Simulation summary

ZrVI6 [P-31m, trigonal], Br_I center, 1/18 substitution
functional: PBEsol+DMFT
remark: not the ground state
largest long-lived d-shell local moment in the paramagnetic state: 3.005 Bohr magnetons
maximum short-time (τ = 0) d-shell moment: 3.149 Bohr magnetons

orthorhombic GeS [Pnma], V substituting for Ge, 1 in 16
functional: rVV10
theoretical widest DOS gap near the Fermi level EF: 0.492 eV
theoretical occupied-unoccupied gap: 0.442 eV
measured: undoped GeS (orthorhombic, Pnma): band gap = 1.8 eV

PtAg3 [Pm-3m, cubic], Fe_Pt center, 1/8 substitution
functional: PET-OMat-S (machine-learned potential)
substitution energy E_sub: 1.35 eV

Fe5Co3Pt8 [Pm, monoclinic], Ga_Fe center (site 3 of 5), 1/10 substitution
functional: EV93
density of electronic states g(E) within roughly 0.4 eV on either side of the Fermi level: 0.744 states/eV per atom
spin polarisation in the vicinity of the Fermi level: -55.70 %
total magnetic moment per cell: 45.34 Bohr magnetons
largest on-site spin moment: 3.149 Bohr magnetons